Calculations on molybdenum [Im-3m] ([100] tensile deformation with full transverse and shear relaxation) with r²SCAN yield a transverse strain (along [010], at 1% tensile strain) of -0.2 %, a transverse strain (along [010], at 2.5% tensile strain) of -0.6 %, a transverse strain (along [010], at 5% tensile strain) of -1.2 %, a transverse strain (along [010], at 7.5% tensile strain) of -1.8 %, a transverse strain (along [010], at 10% tensile strain) of -2.4 % and a transverse strain (along [010], at 12.5% tensile strain) of -3.2 %. Calculations on copper [Fm-3m] ([110] tensile deformation with full transverse and shear relaxation) with r²SCAN yield a transverse strain (along [001], at 10% tensile strain) of -10.0 %. With r²SCAN, we obtain for an ordered alloy with zinc at a site fraction x = 1/8 on the gallium sublattice of gallium monoarsenide [F-43m] (charge-neutral Ga7ZnAs8 cell with F-43m symmetry, under [111] uniaxial tensile stress, remaining stresses zero) a transverse strain (perpendicular to the load and to [1-10], at 15% tensile strain) of -2.0 %, a transverse strain (perpendicular to the load and to [1-10], at 16.5% tensile strain) of -2.0 %, a transverse strain (perpendicular to the load and to [1-10], at 17.5% tensile strain) of -2.0 %, a transverse strain (perpendicular to the load and to [1-10], at 18.8% tensile strain) of -2.0 % and a transverse strain (perpendicular to the load and to [1-10], at 20% tensile strain) of -1.8 %. Calculations on elemental silicon [Fd-3m] (tensile axis [100], superimposed isotropic tension held at 2 GPa, remaining stresses relaxed, with the hydrostatically expanded crystal as the stress and strain reference) with r²SCAN yield a transverse strain (perpendicular to the load and to [010], at 30% tensile strain) of -3.9 % and a transverse strain (perpendicular to the load and to [010], at 32.5% tensile strain) of -5.1 %.